| formula | case | functional | remark | vertical level above valence band of Ge (charge -1 to 0) [eV] | relaxation energy after the vertical transition (charge -1 to 0) [eV] | mass-weighted displacement ΔQ between the charge states (0/-1) [amu^½ Å] |
|---|---|---|---|---|---|---|
| interstitial H near the interface of GeO2 on Ge(111) | 1.2 Å into the amorphous GeO2 from interface 1, bonded to 1 O at charge +1, bonded to 1 O at charge -1 | HSE06 | one site in one model; a metastable level; the H stays a proton, with its electrons on the stack's own atoms; this method missed its lab check | -0.12 | 0.56 | 7.4 |